First-principles data

[MACE-MPA-0 (machine-learned potential)] monoclinic RbReO3Cl in P2_1/m, #11 (remark: doubtful: it relaxed to a cell whose proportions differ from the given one's by over 8%): mean atomic volume = 23.3 Å³/atom
[DFT (PBEsol)] tetragonal KRbLiHgF6 in P4_2/mmc, #131: mean atomic volume = 14.8 Å³/atom
[SevenNet-0 (machine-learned potential)] monoclinic SrAg2SnS3Se in P2_1, #4: mean atomic volume = 25.5 Å³/atom
[DFT (PBEsol)] tetragonal Ta2Ir in I4/mmm, #139, +2% uniaxial strain along [001]: mean atomic volume = 16.6 Å³/atom